DFT results

- Au2In2Te3S (space group C2): HSE06 calculated smallest direct gap 0.646 eV
- Co2RhNi2Al5 (space group P4mm): WC (remark: doubtful) density of states within about 0.2 eV of the Fermi level 0.468 states/eV per atom, spin polarisation near the Fermi level 8.08 %, largest spin moment on one atom 0.462 μB